Computed values

Calculations on CaO(210) surface (terminated by CaO over CaO, from the bulk band edges) with r2SCAN yield an electron affinity χ of 0.2 eV. As measured, CaO (Fm-3m) has an electron affinity of 1 eV. With r2SCAN, we obtain for the (110) surface of Pd3Zn5 (Cmmm) (ending in Pd over Zn) a work function Φ of 4.4 eV. With r2SCAN, we obtain for BaIrO5 (P-1) a total magnetic moment per atom of 0.0 μ_B/atom. Calculations on a dilute Sr solute on Ta's site in alpha-Ta2C (P-3m1) with r2SCAN yield a solution energy E_sol at solute saturation of 5.17 eV and a volume difference relative to the pure host of 9.7 Å³ per solute atom. Calculations on a lanthanum vacancy (V_La) in monoclinic La2O2(SO4) (C2/c) (defect formation energy minimized over growth conditions) with r2SCAN with HSE06 band edges yield a midgap formation energy of 0.49 eV. With HSE06, we obtain for monoclinic AuNpO2(TeO3)2 (C2/m) a computed band gap energy Eg of the free-standing monolayer of 0.96 eV. With r2SCAN, we obtain for the (001) surface of Fe2CoAl (Immm) (ending in CoAl over Fe) a work function Φ of 4.7 eV. With HSE06, we obtain for the (001) surface of Be2GeSiAs4 (I-4) (ending in half a plane of As over BeGe, from the bulk band edges) an electron affinity χ of 4.3 eV. Calculations on cubic Hf3GeO8(111) surface (P-43m) (terminated by 3 O over O, from the bulk band edges) with r2SCAN yield an IP of 8.2 eV. With HSE06, we obtain for trigonal MnS2 (P-3m1) a computed band gap energy Eg of the free-standing monolayer of 0.96 eV. Calculations on an oxygen vacancy (V_O) in monoclinic Bi6HfO8(PO4)2 (C2) (2b lattice site, (x, y, z) = (0, 0.76, 0.5), growth limit where this defect forms most easily) with r2SCAN with HSE06 band edges (remark: further charges may be stable) yield a formation energy at the VBM for charge state +2 of -3.76 eV, a formation energy at the VBM for charge state +1 of -0.74 eV and a formation energy at the VBM for charge state 0 of 1.75 eV. Calculations on monoclinic CoInTiS3(001) surface (P2_1/m) (terminated by S over TiS, from the bulk band edges) with r2SCAN yield an electron affinity χ of 4.8 eV.